formula	symmetry	theory	remark	result	lab value
tetragonal Li₂Sb₄SnSr₃	I-42d	r²SCAN	-	V/N 29.1 A^3/atom	-
tetragonal H₂Pd₂RhSc	I-4m2	PBEsol	-	magnetic moment 0.00 μB per atom	-
monoclinic Cl₂GeNa₂Se	P2₁/m	r2SCAN+rVV10	or more	heaviest principal electron mass 50 m0; maximum eigenvalue of the hole effective-mass tensor 50 m0	-
AgO	P6222	r²SCAN	-	formation energy -0.13 eV per atom	Ag2O2 (P21/c): formation enthalpy = -5.8 kcal/mol, or -0.0629 eV/atom (298 K)
CaCuAs	P63/mmc	r²SCAN	-	formation energy -0.95 eV per atom	-
BaPb2IF5	P4/nmm	HSE06	-	calculated band gap Eg 3.87 eV	-
hexagonal CuScSi	P6₃mc	r²SCAN	-	frequency of the highest optical mode at q = 0 neglecting LO–TO splitting 339 cm-1; wavenumber of the softest optical phonon 136 cm-1; rms vibrational wavenumber 235 cm-1	-
HgNbO3	C2/m	r²SCAN	-	optical permittivity ε_opt 4.55	-